r2SCAN+rVV10 run on CaHgSn in #160 finished: net magnetic moment μ = 0.00 Bohr magnetons per atom